We ran PET-OMat-S (machine-learned potential) on Pt3Au [Pm-3m] (on the lattice of Fe3Au) and found that its vL (polycrystal) is 5.352 km/s, its transverse sound velocity vt of the polycrystalline aggregate is 2.127 km/s and its Debye temperature ΘD from the average sound velocity is 302.1 K.
When Nb is calculated with GFN1-xTB (tight binding), the vL (polycrystal) is 4.249 km/s, the transverse sound velocity vt of the polycrystalline aggregate is 2.039 km/s and the Debye temperature ΘD from the average sound velocity is 255.6 K. In experiments on it, the longitudinal speed of sound is 5.1 km/s (298 K), the transverse speed of sound is 2.1 km/s (polycrystal, 293 K) and the Debye temperature is 275 K (low-temperature value).
When LaBiAl₂O₆ [Fm3̄m] is calculated with SevenNet-l3i5 (machine-learned potential), the vL (polycrystal) is 6.667 km/s, the transverse sound velocity vt of the polycrystalline aggregate is 3.773 km/s and the Debye temperature ΘD from the average sound velocity is 561.8 K.
When Cu [Fm-3m] is calculated with LDA (remark: doubtful), the vL (polycrystal) is 5.376 km/s, the transverse sound velocity vt of the polycrystalline aggregate is 2.578 km/s and the Debye temperature ΘD from the average sound velocity is 389.2 K. In experiments on Cu (Fm-3m), the longitudinal speed of sound is 4.7 km/s (polycrystal, 293 K), the transverse speed of sound is 2300 m/s (298 K) and the Debye temperature is 342 K (from elastic constants).
We ran r2SCAN on C [P43212] and found that its vL (polycrystal) is 17.53 km/s, its transverse sound velocity vt of the polycrystalline aggregate is 11.98 km/s and its Debye temperature ΘD from the average sound velocity is 2185 K. In experiments on C (cubic, Fd-3m), the longitudinal speed of sound is 18.108 km/s (298 K, quasi-isotropic). In experiments on C (diamond, Fd-3m), the transverse speed of sound is 12.3 km/s (derived from measured elastic constants) and the Debye temperature is 1860 K (approximate).
We ran r2SCAN on S [Pm3̄m] (remark: doubtful) and found that its vL (polycrystal) is 6.039 km/s, its transverse sound velocity vt of the polycrystalline aggregate is 2.340 km/s and its Debye temperature ΘD from the average sound velocity is 307.6 K. As measured, S (Fddd) has a Debye temperature of 180 K (calorimetric, from specific heat between 1/2 and 3/4 of the Debye temperature).
We ran MACE-MPA-0 (machine-learned potential) on AuAgSc₂ [Fm3̄m] and found that its vL (polycrystal) is 3.941 km/s, its transverse sound velocity vt of the polycrystalline aggregate is 2.113 km/s and its Debye temperature ΘD from the average sound velocity is 258.5 K.
When B1 ScN is calculated with PET-MAD-S 1.6 (machine-learned potential), the vL (polycrystal) is 9.934 km/s, the transverse sound velocity vt of the polycrystalline aggregate is 6.263 km/s and the Debye temperature ΘD from the average sound velocity is 916.5 K. When it is measured, the Debye temperature is 721 K.
We ran RPBE+D3 on Ca₃PbS [Pm3̄m] (under an applied pressure of 1 GPa) (remark: doubtful: differences from other cells or methods may come from unequal k-meshes, smearings or other settings) and found that its vL (polycrystal) is 4.372 km/s, its transverse sound velocity vt of the polycrystalline aggregate is 2.646 km/s and its Debye temperature ΘD from the average sound velocity is 279.5 K.
When GaAs [Fm3̄m] (in the InAs lattice) is calculated with GFN1-xTB (tight binding), the vL (polycrystal) is 3.954 km/s, the transverse sound velocity vt of the polycrystalline aggregate is 1.786 km/s and the Debye temperature ΘD from the average sound velocity is 222.8 K. When unstrained GaAs (F-43m) is measured, the longitudinal speed of sound is 5.24 km/s and the transverse speed of sound is 3.35 km/s (300 K). When unstrained GaAs (zincblende, F-43m) is measured, the Debye temperature is 344 K (300 K).
We ran LDA on Ge₃As₄ [P4̄3m] and found that its vL (polycrystal) is 4.255 km/s, its transverse sound velocity vt of the polycrystalline aggregate is 2.390 km/s and its Debye temperature ΘD from the average sound velocity is 278.5 K.
When AlWMoNi [F4̄3m] is calculated with MACE-MPA-0 (machine-learned potential), the vL (polycrystal) is 4.837 km/s, the transverse sound velocity vt of the polycrystalline aggregate is 1.910 km/s and the Debye temperature ΘD from the average sound velocity is 266.9 K.
We ran MACE-MPA-0 (machine-learned potential) on full-Heusler TiCo₂Sn and found that its vL (polycrystal) is 5.241 km/s, its transverse sound velocity vt of the polycrystalline aggregate is 2.450 km/s and its Debye temperature ΘD from the average sound velocity is 341.7 K.
We ran PBEsol on Sn5Si3 [P-43m] (on the lattice of Sn5Ge3) and found that its vL (polycrystal) is 4.242 km/s, its transverse sound velocity vt of the polycrystalline aggregate is 2.542 km/s and its Debye temperature ΘD from the average sound velocity is 269.0 K.
When CaGa5 [F-43m] is calculated with MACE-MPA-0 (machine-learned potential), the vL (polycrystal) is 3.095 km/s, the transverse sound velocity vt of the polycrystalline aggregate is 1.189 km/s and the Debye temperature ΘD from the average sound velocity is 147.1 K.
When YN [Fm3̄m] (in the ScN lattice) is calculated with PBE, the vL (polycrystal) is 9.406 km/s, the transverse sound velocity vt of the polycrystalline aggregate is 5.073 km/s and the Debye temperature ΘD from the average sound velocity is 746.6 K.
We ran PBEsol on Al4SbPAs2 [Pm] and found that its vL (polycrystal) is 5.755 km/s, its transverse sound velocity vt of the polycrystalline aggregate is 3.221 km/s and its Debye temperature ΘD from the average sound velocity is 371.3 K.
We ran PET-OMat-S (machine-learned potential) on AlWCo₄ [F4̄3m] and found that its vL (polycrystal) is 5.792 km/s, its transverse sound velocity vt of the polycrystalline aggregate is 3.037 km/s and its Debye temperature ΘD from the average sound velocity is 444.2 K.
We ran MEAM (force field) on β-Co and found that its vL (polycrystal) is 5.942 km/s, its transverse sound velocity vt of the polycrystalline aggregate is 3.159 km/s and its Debye temperature ΘD from the average sound velocity is 471.8 K. Experimentally, it has a Debye temperature of 410 K (cubic). Experimentally, Co (P63/mmc) has a longitudinal speed of sound of 5.732 km/s. Experimentally, Co (fcc + hcp) has a transverse speed of sound of 2.98 km/s (polycrystal, cast, mixed 33% fcc and 67% hcp).
We ran PBEsol on cubic perovskite TlGeI₃ and found that its vL (polycrystal) is 2.613 km/s, its transverse sound velocity vt of the polycrystalline aggregate is 1.453 km/s and its Debye temperature ΘD from the average sound velocity is 143.8 K.
When CaAl2 [Fd-3m] (on the lattice of CaIr2) is calculated with PET-OMat-S (machine-learned potential), the vL (polycrystal) is 8.130 km/s, the transverse sound velocity vt of the polycrystalline aggregate is 4.833 km/s and the Debye temperature ΘD from the average sound velocity is 606.5 K.
We ran PET-OMat-S (machine-learned potential) on Fe₃Sb [Pm3̄m] and found that its vL (polycrystal) is 4.321 km/s, its transverse sound velocity vt of the polycrystalline aggregate is 2.427 km/s and its Debye temperature ΘD from the average sound velocity is 336.4 K.
When ScAs [Fm-3m] (on the lattice of ScSb) is calculated with MACE-MPA-0 (machine-learned potential), the vL (polycrystal) is 4.013 km/s, the transverse sound velocity vt of the polycrystalline aggregate is 2.440 km/s and the Debye temperature ΘD from the average sound velocity is 272.4 K.
We ran PBEsol on rocksalt SnTe and found that its vL (polycrystal) is 3.658 km/s, its transverse sound velocity vt of the polycrystalline aggregate is 2.155 km/s and its Debye temperature ΘD from the average sound velocity is 226.0 K. Experimentally, it has a longitudinal speed of sound of 3005 m/s, a transverse speed of sound of 1750 m/s (ultrasonic pulse echo) and a Debye temperature of 140 K (cubic).